{"formula": "Pb3Se2Te", "sg": "C2/m", "case": "Immm order", "xc": "PBEsol", "energy relative to the ordered C2/c structure [meV per atom]": 1.699}
{"formula": "LiAuS2", "sg": "P1", "xc": "PBE", "energy relative to the ordered C2/c structure [meV per atom]": 31.26}
{"formula": "monoclinic Ta₃WC₄", "sg": "C2/m, No. 12", "case": "C2/m ordered phase, 46% dissimilar pairs", "xc": "SevenNet-l3i5 (machine-learned potential)", "energy relative to the ordered C2/c structure [meV per atom]": 8.715}